{"compound": "Ca2LaPd4Ga2", "space_group": "C2/m", "method": "r2SCAN", "ΔEf [eV/atom]": -0.81}
{"compound": "YAgAu2", "space_group": "Fm-3m", "method": "r2SCAN", "ΔEf [eV/atom]": -0.64}
{"compound": "TaZnAl", "space_group": "Amm2", "method": "r2SCAN", "ΔEf [eV/atom]": -0.32}
{"compound": "Mg3IrGa", "space_group": "Pmmn", "method": "r2SCAN", "ΔEf [eV/atom]": -0.33}